Compound, Symmetry, lab value, Theory, Incompressibility [GPa]
RhNi6AgAl8, Cmmm, -, PET-OMat-S (machine-learned potential), 153
Zr2TeSe, P-1, -, PET-OMat-S (machine-learned potential), 98
Pt7Pb, Fm-3m, -, GGA-PBEsol, 241
MoPt3Si5, P3m1, -, PET-OMat-S (machine-learned potential), 151
barium zinc tungstate (Ba2ZnWO6), Fm-3m, -, GGA-PBEsol, 143
LaRuFeSi2, I-4m2, -, r2SCAN meta-GGA, 119
ZrCu6Al, P4/mmm, -, MACE-MPA-0 (machine-learned potential), 130
tungsten (W), Pm-3n, W (Im-3m): bulk modulus = 324 GPa, HSE06 hybrid DFT, 324
Sr4ZnCdPb4O2S12, P-4, -, HSE06 hybrid DFT, 39
Sc4PtNi2Ga, R-3m, -, HSEsol, 121
Re5Fe, Cmmm, -, GGA-PBEsol, 364
C16H22Br6F2N2Sn, P-1, -, SevenNet-l3i5+D3(BJ) (machine-learned potential), 13
HfZr2Ni4Ge4, Immm, -, GGA-PBEsol, 172
Ca2Li2STeF2, P4mm, -, vdW-DF3-opt1, 54
Ta5WMo4, P4/mmm, -, r2SCAN meta-GGA, 243
ScZrNi4Al2, P-6m2, -, SevenNet-l3i5 (machine-learned potential), 144
TiFe5, F-43m, -, EAM (force field), 180
Mn2Ru4SiGe, P4/mmm, -, SevenNet-0 (machine-learned potential), 247
Ti2Mn2Ni2GaAl, P-4m2, -, PET-OMat-S (machine-learned potential), 181
Ba2TlSbO6, P4/mmm, -, MACE-MPA-0 (machine-learned potential), 98
Co2Ti3Al3, P4/mmm, -, PET-OMat-S (machine-learned potential), 126
Ta7VC4, Pm, -, PET-MAD-S 1.6 (machine-learned potential), 250
Ti3MoNi4, R-3m, -, MACE-MPA-0 (machine-learned potential), 162
CaAl2Te4, I422, -, GGA-PBEsol, 31